DFT results

1. PtAl2 in Fm-3m, Cl at the Al position: RPBE (remark: not checked against measurements) ΔE_f relative to the most stable Cl site (Pt-rich limit set by E_f = 0 for a native defect) 0.62 eV
2. cubic CoSi₂ in #225, added Cl atom, in a Co site, the original Co pushed off it: PBEsol (remark: not checked against measurements; probably only metastable against splitting into two defects) ΔE_f relative to the most stable Cl site (Co-rich limit set by E_f = 0 for a native defect) 0.47 eV, ΔE_f relative to the most stable Cl site (Si-rich limit set by E_f = 0 for a native defect) 1.19 eV, formation energy above that of the most favorable Cl site, for chemical potentials at the middle of their allowed range 0.76 eV